[r²SCAN+U] CoCuF4 in I4/mcm: volume = 10.6 Å³ per atom
[r2SCAN] BaIn2Mg3 in P63/mmc: states at the Fermi level per eV per atom of its element (Ba 5d) = 0.69, states at the Fermi level per eV per atom of its element (In 5s) = 0.034, states at the Fermi level per eV per atom of its element (In 5p) = 0.83
[r2SCAN] Rh4Sb3Sn in Pm: field gradient Vzz (Sn) = 11.8 ×10²¹ V/m², field gradient's asymmetry (Sn) = 0.55
[HSE06] K3Pr2AcSe6 in C2/m (remark: 4f levels left out): computed band gap = 2.85 eV
[r2SCAN] AgBa2Pt in Amm2: plasma frequency = 3.70 eV, rms Fermi velocity = 5.34 ×10⁵ m/s, resistivity times mean free path = 20.1 ×10⁻¹⁶ Ω m², lowest plasma frequency = 3.27 eV, highest plasma frequency = 4.06 eV, resistivity times mean free path along best axis = 17.7 ×10⁻¹⁶ Ω m²
[r2SCAN] BaCr2S3 in Cmcm: bulk modulus = 37 GPa
[r2SCAN] AlB2MnV in Amm2: field gradient Vzz (V) = 2.40 ×10²¹ V/m², field gradient's asymmetry (V) = 0.34, quadrupole coupling size (V) = 3.02 MHz, highest NQR line (V) = 0.640 MHz, field gradient Vzz (Mn) = 0.42 ×10²¹ V/m², field gradient's asymmetry (Mn) = 0.29
[r2SCAN] Ba6O14Ru3 in P3, 99Ru Mössbauer spectrum: mean isomer shift against Ru metal = 0.17 mm/s